First-principles data

Crystal; Symmetry; Functional; Remark; Result; experiment
In2BP3O12; P6_3/m, #176; HSE; -; "electronic dielectric constant 2.65; refractive index 1.63; double refraction 0.014; reflectivity below the band gap 0.057; electronic polarizability 19.3 Å³ per formula unit"; -
CaTiSi2O7; C2, #5; HSE; -; "electronic dielectric constant 3.41; refractive index 1.85; double refraction 0.043; reflectivity below the band gap 0.089; electronic polarizability 13.4 Å³ per formula unit"; -
YZr5O12; P1, #1; HSE; -; "electronic dielectric constant 4.97; refractive index 2.23; double refraction 0.267; reflectivity below the band gap 0.145; electronic polarizability 28.8 Å³ per formula unit"; -
HgCdO2; R-3m; HSE; -; "electronic dielectric constant 4.57; refractive index 2.14; double refraction 0.342; reflectivity below the band gap 0.131; electronic polarizability 8.52 Å³ per formula unit"; -
Zn2OS; I-42d, #122; r²SCAN; -; "electronic dielectric constant 5.16; ionic dielectric constant 4.47; refractive index 2.27; double refraction 0.010; reflectivity below the band gap 0.151; electronic polarizability 8.44 Å³ per formula unit"; -
V2MoO8; Cmm2, #35; r²SCAN and r²SCAN+rVV10; has imaginary modes; "electronic dielectric constant 5.85; refractive index 2.42; double refraction 0.677; reflectivity below the band gap 0.172; electronic polarizability 20.9 Å³ per formula unit; highest infrared-active longitudinal optical mode frequency 1070 cm⁻¹"; -
HgZn3S4; P-43m; r²SCAN; -; "electronic dielectric constant 6.12; ionic dielectric constant 4.63; refractive index 2.47; double refraction 0.000; reflectivity below the band gap 0.180; electronic polarizability 25.3 Å³ per formula unit"; -
Ba2BiAlTe5; Cmc2_1, #36; r²SCAN and r²SCAN+rVV10; -; "electronic dielectric constant 8.64; ionic dielectric constant 13.1; refractive index 2.94; double refraction 0.295; reflectivity below the band gap 0.242; electronic polarizability 55.5 Å³ per formula unit"; -
La3BiO6; R-3, #148; HSE; -; "electronic dielectric constant 4.21; refractive index 2.05; double refraction 0.044; reflectivity below the band gap 0.119; electronic polarizability 22.4 Å³ per formula unit"; -
RhV3S6; P-1, #2; r²SCAN+U and PBEsol+U; -; "electronic dielectric constant 24.4; ionic dielectric constant 4.45; refractive index 4.94; double refraction 0.823; reflectivity below the band gap 0.440; electronic polarizability 36.4 Å³ per formula unit"; -
1T-hafnium(IV) sulfide; P-3m1, #164; r²SCAN and r²SCAN+rVV10; -; "electronic dielectric constant 7.49; ionic dielectric constant 17.7; refractive index 2.74; double refraction 0.781; reflectivity below the band gap 0.216; electronic polarizability 11.0 Å³ per formula unit"; electronic permittivity 6.2 (in the basal plane, infrared reflectivity), refractive index 2.49
lanthanum zirconium oxide pyrochlore; -; HSE; -; "electronic dielectric constant 4.18; refractive index 2.04; double refraction 0.000; reflectivity below the band gap 0.118; electronic polarizability 19.4 Å³ per formula unit"; -
CrOBr (chromium oxide bromide); Pmmn, #59; r²SCAN+U+rVV10 and HSE06; -; "electronic dielectric constant 4.53; ionic dielectric constant 2.56; refractive index 2.13; double refraction 0.305; reflectivity below the band gap 0.130; electronic polarizability 6.74 Å³ per formula unit"; -
KCu2VSe4; Ama2, #40; HSE; -; "electronic dielectric constant 5.76; refractive index 2.40; double refraction 0.221; reflectivity below the band gap 0.169; electronic polarizability 29.1 Å³ per formula unit"; -
γ-magnesium dihydride; -; HSE; -; "electronic dielectric constant 3.75; refractive index 1.94; double refraction 0.024; reflectivity below the band gap 0.102; electronic polarizability 3.38 Å³ per formula unit"; MgH2 (P42/mnm): refractive index 1.95 (at 589 nm, middle principal value)
Li8PbO6; R-3; HSE; -; "electronic dielectric constant 3.29; refractive index 1.81; double refraction 0.036; reflectivity below the band gap 0.083; electronic polarizability 14.2 Å³ per formula unit"; -
BaGa2TeO6; C2/c; r²SCAN; -; "electronic dielectric constant 3.57; ionic dielectric constant 6.08; refractive index 1.89; double refraction 0.122; reflectivity below the band gap 0.095; electronic polarizability 17.2 Å³ per formula unit"; -
anorthite (CAS2); P-1, #2; HSE; -; "electronic dielectric constant 2.47; refractive index 1.57; double refraction 0.015; reflectivity below the band gap 0.049; electronic polarizability 13.1 Å³ per formula unit"; refractive index 1.58 (anorthite, triclinic, at 589 nm), size of the birefringence 0.013 (anorthite, at 589 nm, approximate value)
GeSi2Se6; C2/c, #15; HSE; -; "electronic dielectric constant 6.39; refractive index 2.53; double refraction 0.170; reflectivity below the band gap 0.188; electronic polarizability 35.9 Å³ per formula unit"; -
lithium sodalite (Li4Al3Si3O12Cl); -; r²SCAN; -; "electronic dielectric constant 2.36; ionic dielectric constant 2.73; refractive index 1.54; double refraction 0.000; reflectivity below the band gap 0.045; electronic polarizability 22.3 Å³ per formula unit"; -
orthorhombic GdMn2O5; -; HSE; -; "electronic dielectric constant 5.34; refractive index 2.31; double refraction 0.300; reflectivity below the band gap 0.157; electronic polarizability 12.7 Å³ per formula unit"; -
Th3Sb4; I-43d, #220; r²SCAN and r²SCAN+rVV10; -; "electronic dielectric constant 26.5; ionic dielectric constant 9.59; refractive index 5.14; double refraction 0.000; reflectivity below the band gap 0.455; electronic polarizability 44.7 Å³ per formula unit"; -
Ba2BiVO6; Cmc2_1, #36; r²SCAN; -; "electronic dielectric constant 3.61; ionic dielectric constant 8.87; refractive index 1.90; double refraction 0.171; reflectivity below the band gap 0.096; electronic polarizability 20.9 Å³ per formula unit"; -
cubic double perovskite Ba2YBiO6; -; HSE; -; "electronic dielectric constant 4.05; refractive index 2.01; double refraction 0.000; reflectivity below the band gap 0.113; electronic polarizability 19.2 Å³ per formula unit"; -
chalcopyrite zinc tin nitride; -; r²SCAN; -; "electronic dielectric constant 8.26; ionic dielectric constant 5.09; refractive index 2.87; double refraction 0.001; reflectivity below the band gap 0.234; electronic polarizability 9.10 Å³ per formula unit"; -
InCr5Se8; Cm; HSE; -; "electronic dielectric constant 11.7; refractive index 3.42; double refraction 0.389; reflectivity below the band gap 0.300; electronic polarizability 56.9 Å³ per formula unit"; -
PbAs2O4 (lead metaarsenite); P2_1/c, #14; HSE; -; "electronic dielectric constant 3.86; refractive index 1.97; double refraction 0.083; reflectivity below the band gap 0.106; electronic polarizability 14.2 Å³ per formula unit"; -
CIPS (copper indium phosphorus sulfide); Cc, #9; r²SCAN and r²SCAN+rVV10; -; "electronic dielectric constant 6.43; ionic dielectric constant 3.32; refractive index 2.54; double refraction 0.541; reflectivity below the band gap 0.189; electronic polarizability 32.4 Å³ per formula unit"; -
AgMgPt2O6; Cmmm; r²SCAN and HSE06; -; "electronic dielectric constant 7.06; ionic dielectric constant 4.39; refractive index 2.66; double refraction 0.147; reflectivity below the band gap 0.205; electronic polarizability 18.4 Å³ per formula unit"; -
LuCuO2; R-3m; r²SCAN; -; "electronic dielectric constant 4.80; ionic dielectric constant 5.72; refractive index 2.19; double refraction 0.178; reflectivity below the band gap 0.139; electronic polarizability 7.72 Å³ per formula unit"; -
Ge3O4; P4_2/mbc, #135; r²SCAN; -; "electronic dielectric constant 4.81; ionic dielectric constant 9.70; refractive index 2.19; double refraction 0.045; reflectivity below the band gap 0.140; electronic polarizability 12.2 Å³ per formula unit"; -
CsNiPO4·6H2O; F-43m; r²SCAN+U and HSE06; has imaginary modes; "electronic dielectric constant 2.27; refractive index 1.51; double refraction 0.000; reflectivity below the band gap 0.041; electronic polarizability 17.8 Å³ per formula unit; highest infrared-active longitudinal optical mode frequency 3318 cm⁻¹"; -